interstitial H in amorphous InGaZnO4 (cooled at 3 K/ps), 168-atom sample no. 5 by HISS (remark: a learned potential made the glass; not checked against measurements) → energy below the CB edge at which the formation energies of the most stable +1 site and the most stable -1 site cross (hydride only for charge -1) -0.41 eV, E<sub>CBM</sub> − ε(+1/-1), each charge state in its own ground-state site -0.41 eV